Experimentally, As2S3 (amorphous) has a bulk modulus of 13 GPa. We ran SOGGA on As2S3 (space group P21/m) and found that its incompressibility is 27 GPa.